{"compound": "Hf2TaSi2Ge", "space_group": "Cmmm", "method": "r2SCAN+SOC", "ΔH_f [eV per atom]": -0.36}
{"compound": "wurtzite-stannite Cu2HgGeS4", "space_group": "Pmn2_1", "system": "at 12 GPa", "method": "r2SCANh", "theoretical band gap [eV]": 1.51, "observed": "Cu2HgGeS4 (high-temperature orthorhombic, Pmn21) at ambient pressure: band gap = 1.6 eV"}
{"compound": "SrB2S4", "space_group": "Cccm", "method": "r²SCAN", "remark": "doubtful", "hole conductivity effective mass (directional harmonic mean) [m_0]": 0.700}
{"compound": "TiCoSi", "space_group": "Pnma", "method": "r²SCAN", "optical reflectance for 589 nm light [%]": 55.49, "optical constant n at 589 nm": 3.696, "optical constant n at 193 nm": 1.709, "optical extinction coefficient at a wavelength of 193 nm": 1.868}
{"compound": "CaPS3", "space_group": "R-3", "system": "+4.5% uniaxial strain along [1-100], other dimensions held", "method": "rev-vdW-DF2", "theoretical band gap [eV]": 2.59}
{"compound": "Sr2Ag2SeTeF2", "space_group": "Cmm2", "method": "SevenNet-0 (machine-learned potential)", "transverse wave speed c_T in a polycrystalline solid [km s⁻¹]": 1.639, "θ_D from the mean sound velocity [K]": 195.8}
{"compound": "Sn3Si5C6Ge2", "space_group": "P3m1", "method": "r2SCAN+rVV10", "atomic volume [Å3/atom]": 14.9}
{"compound": "Sr3WO6", "space_group": "Fm-3m", "system": "at 3 GPa", "method": "LDA", "remark": "doubtful", "hole conductivity effective mass (directional harmonic mean) [m_0]": 1.625}
{"compound": "Pb5GeO8", "space_group": "P-1", "system": "+1% biaxial strain in the (001) plane", "method": "LAK", "remark": "doubtful", "electron effective mass [m_0]": 1.39}
{"compound": "Mn3Si4", "space_group": "I4/mmm", "system": "spins alternating (100) planes", "method": "MS-B86bl", "magnetization M [Bohr magnetons per atom]": 0.00}
{"compound": "Mg2CoAl", "space_group": "P6_3/mmc", "method": "LDA", "mean density of states in a window of roughly ±0.2 eV centred on E_F [states/eV per atom]": 0.763}
{"compound": "Ca3Ta2O3S4", "space_group": "P6_3", "method": "PBEsol", "ΔH_f [eV per atom]": -2.16}
{"compound": "LuSc2ZnN", "space_group": "P4/mmm", "method": "r²SCAN", "lowest q = 0 optical phonon frequency ν_opt (minus sign if imaginary) [cm⁻¹]": 110.2}
{"compound": "Sr3Ga3Ge2TaO14", "space_group": "P321", "system": "+2% biaxial strain in the (0001) plane", "method": "HSE06", "remark": "doubtful", "hole conductivity effective mass (directional harmonic mean) [m_0]": 2.990}
{"compound": "Sc6SnGeS4", "space_group": "C2/m", "system": "+2% uniaxial strain along [010]", "method": "PBEsol", "mean density of states in a window of roughly ±0.4 eV centred on E_F [states/eV per atom]": 0.556, "strain energy E_s [meV/atom]": 1.527, "stress along the uniaxial loading direction (positive for tension) [GPa]": 1.498}
{"compound": "CaHgZnSi2", "space_group": "I-4m2", "method": "MACE-MPA-0 (machine-learned potential)", "remark": "without LO-TO splitting", "highest phonon wavenumber at q = 0 (without LO–TO splitting) [cm⁻¹]": 387}